First-principles data

SiO2 film on the Si(001) substrate in model 3, Si atom (bonded to 3 Si at 2.30 to 2.42 Å; 2.5 Å from the defect's centre; 2.3 Å into the Si from the interface) at a Si vacancy with added 2 H (charge -1; spin moment 1 μB; 3.4 Å into the Si from the interface) in a stack by PBEsol ΔSCF on HSE06 geometries (remark: atoms' shifts narrowly missed their lab check; one small model of the interface; the mean of any spin-split line; the frozen core made Si's shifts 12% too large in test molecules) → Si 2p core-level shift relative to the same atom in the defect-free structure -0.83 eV
SiO2 on Si0.75Ge0.25(110) pseudomorphic to Si, Si atom (bonded to 3 O at 1.62 to 1.64 Å and 1 Si at 2.41 Å; 1.2 Å from the defect's centre; 4.0 Å into the amorphous SiO2 from the interface) at an O vacancy (charge 0; 3.4 Å into the amorphous SiO2 from the interface) in a stack by PBEsol ΔSCF on HSE06 geometries (remark: atoms' shifts narrowly missed their lab check; one small model of the interface; the frozen core made Si's shifts 12% too large in test molecules) → Si 2p core-level shift relative to the same atom in the defect-free structure -0.60 eV, initial-state component of the Si 2p CLS vs. the same atom in the defect-free cell -0.11 eV, core-hole screening contribution to the Si 2p shift with respect to the same atom in the absence of the defect -0.49 eV
SiO2 on the polar faces of 4H-SiC, Si atom (bonded to 3 O at 1.61 to 1.65 Å and 1 Si at 2.41 Å; 1.3 Å from the defect's centre; 3.6 Å into the amorphous SiO2 from the interface at the Si face (0001) of 4H-SiC) at an O vacancy (charge 0; 2.7 Å into the amorphous SiO2 from the interface at the Si face (0001) of 4H-SiC) in a stack by r²SCAN ΔSCF on HSE06 geometries (remark: atoms' shifts narrowly missed their lab check; one small model of the interface; the frozen core made Si's shifts 12% too large in test molecules) → Si 2p core-level shift relative to the same atom in the defect-free structure -0.66 eV
(001) silicon with HfO2 over an interlayer of SiO2, Si atom (bonded to 1 O at 1.68 Å and 3 Si at 2.39 to 2.54 Å; 1.3 Å from the defect's centre; 0.4 Å into the Si from the Si/SiO2 interface at the channel's lower face) at an O vacancy (charge 0; 0.2 Å into the Si from the Si/SiO2 interface at the channel's lower face) in a stack by PBEsol ΔSCF on HSE06 geometries (remark: atoms' shifts narrowly missed their lab check; one small model of the interface; the frozen core made Si's shifts 12% too large in test molecules) → Si 2p core-level shift relative to the same atom in the defect-free structure -0.63 eV, initial-state component of the Si 2p CLS vs. the same atom in the defect-free cell -0.23 eV, core-hole screening contribution to the Si 2p shift with respect to the same atom in the absence of the defect -0.40 eV